Simulation summary

Q: What does PET-OMAD-S (machine-learned potential) give for H6LaNaRu [F-43m]?
A: The bulk elastic modulus is 56 GPa.

Q: What does DFT (LDA) give for Br3ClGeNa2 [Amm2]?
A: The bulk elastic modulus is 22 GPa.

Task: estimate the PET-MAD-S 1.6+D3(BJ) (machine-learned potential) result for Rb2AgAuS2 [P-6m2].
Answer: bulk elastic modulus 40 GPa

Q: What does PET-OMAD-S (machine-learned potential) give for N3TaV2 [P31m]?
A: The bulk elastic modulus is 226 GPa.

Q: What does MACE-MPA-0 (machine-learned potential) give for MgTiZn [P4/nmm] (remark: doubtful: it relaxed to a cell whose proportions differ from the given one's by over 8%)?
A: The bulk elastic modulus is 65 GPa.

Q: What does PET-OMAD-S (machine-learned potential) give for Lu4O [Pm-3m]?
A: The bulk elastic modulus is 73 GPa.

Task: estimate the PET-MAD-S 1.6 (machine-learned potential) result for N2Ti3 [R3m] (remark: doubtful: the cell is unstable against strain in DFT).
Answer: bulk elastic modulus 191 GPa

Q: What does DFT-PBEsol give for Ag4YZn2 [I4/mmm]?
A: The bulk elastic modulus is 102 GPa.